{"compound": "C19H12N2O2S", "space_group": "P-1", "method": "r2SCAN+rVV10", "effective mass of holes in a direction inclined at 9° to [101] [mₑ]": 2.7, "effective mass of holes in a direction inclined at 21° to [10−1] [mₑ]": 10, "mh* (4° from b*) [mₑ]": 42}
{"compound": "Y2CuPdO6", "space_group": "P2_1/c", "method": "DFT-r2SCAN", "a-axis hole effective mass [mₑ]": 0.56, "hole effective mass along [010] [mₑ]": 0.97}
{"compound": "PrAcS3", "space_group": "Pnma", "method": "r2SCAN+rVV10", "a-axis hole effective mass [mₑ]": 0.99, "mh* (∥ c) [mₑ]": 1.2, "hole effective mass along [010] [mₑ]": 1.2}
{"compound": "Rb2Pt3Se4", "space_group": "Fmmm", "method": "r2SCAN+rVV10", "mh* (∥ c) [mₑ]": 0.55, "hole effective mass along [010] [mₑ]": 0.60, "a-axis hole effective mass [mₑ]": 1.7}
{"compound": "Sr2PbMnBr8", "space_group": "P2/m", "method": "r2SCAN+U+rVV10", "hole effective mass along [010] [mₑ]": 0.85, "effective mass of holes in a direction inclined at 11° to [10−1] [mₑ]": 0.95, "effective mass of holes in a direction inclined at 14° to [101] [mₑ]": 3.5}
{"compound": "RbAgAuCl6", "space_group": "P1", "method": "r2SCAN+rVV10", "effective mass of holes in a direction inclined at 3° to [110] [mₑ]": 5.6}
{"compound": "MgCd3Te4", "space_group": "Amm2", "method": "r2SCAN+rVV10", "a-axis hole effective mass [mₑ]": 0.54, "mh* (∥ c) [mₑ]": 0.67, "hole effective mass along [010] [mₑ]": 0.86}
{"compound": "Rb2PuTa3O12", "space_group": "R-3m", "method": "DFT-r2SCAN", "mh (∥ ab) [mₑ]": 2.0, "mh* (∥ c) [mₑ]": 16}